Formula  Functional  Remark  Result
ZnTe containing 10^17 As atoms/cm³, grown at 1000 °C and anion richness 0.2 (0 = anion-poor, 1 = anion-rich)  Ours   (r²SCAN)  -  decimal logarithm of the hole number density per cubic centimetre 18.08; base-10 logarithm of the compensating charge per cubic centimeter 12.93; supersaturation expressed as a chemical potential difference -1.51 eV
WSe2 with 35% WS2, doped with 10^20.61 cm⁻³ Ta, grown at 1100 °C with anion share 0.6  HSE06 defect energies with mass action  -  decimal logarithm of the hole number density per cubic centimetre 20.61; log10 of the solubility limit in cm⁻³ 20.92; supersaturation expressed as a chemical potential difference -0.215 eV
SnSe, doped with 10^18.9 cm⁻³ Na, grown at 400 °C with anion share 1  VASP (PBEsol with hybrid band edges)  -  decimal logarithm of the hole number density per cubic centimetre 18.95; acceptor ionization energy 0.00163 eV; supersaturation expressed as a chemical potential difference -0.247 eV
4H polytype of SiC containing 10^20.45 Al dopant atoms/cm³ after growth at 2030 °C in a 10^0 bar hydrogen ambient with anion share 1  Ours   (r²SCAN)  hydrogen from H2 or its compound with the anion, whichever gives it the lower chemical potential  decimal logarithm of the hole number density per cubic centimetre 20.45; acceptor ionization energy 0.160 eV; log10 of the solubility limit in cm⁻³ 20.50; supersaturation expressed as a chemical potential difference -0.0476 eV